First-principles data

RhPtAl2 (I4/mmm, No. 139) / DFT-r2SCAN / bulk modulus: 212 GPa
Sc2Co3Rh (P63/mmc, No. 194) / DFT-r2SCAN / bulk modulus: 147 GPa
Y4PdS3 (Cmmm, No. 65) / DFT-r2SCAN / bulk modulus: 87 GPa
Bi4NiS7 (C2/m, No. 12) / DFT-r2SCAN / bulk modulus: 39 GPa
TiRuRhZn (P4mm, No. 99) / DFT-r2SCAN / bulk modulus: 211 GPa
Mg2PtGe2 (C2/m, No. 12) / DFT-r2SCAN / bulk modulus: 90 GPa
AuScTe2 (P-421m, No. 113) / r²SCAN+rVV10 / bulk modulus: 58 GPa
W3O8 (Pbam) / r²SCAN+U / bulk modulus: 193 GPa
Rh9Ir2Zn (P4/mmm, No. 123) / DFT-r2SCAN / bulk modulus: 277 GPa
C15 SrPd2 / DFT-r2SCAN / bulk modulus: 91 GPa
LaZr2F11 (Ibam, No. 72) / DFT-r2SCAN / bulk modulus: 85 GPa
Sc3Ru2Zn (P4/mmm, No. 123) / DFT-r2SCAN / bulk modulus: 116 GPa
C24H22Cl2N4O6 (P-1, No. 2) / r²SCAN+rVV10 / bulk modulus: 17 GPa
Ca3Ga2Si3O12 garnet / DFT-r2SCAN / bulk modulus: 164 GPa
MgVP2O7 (P21/c, No. 14) / r²SCAN+U / bulk modulus: 125 GPa
RuIrZnGe (F-43m, No. 216) / DFT-r2SCAN / bulk modulus: 240 GPa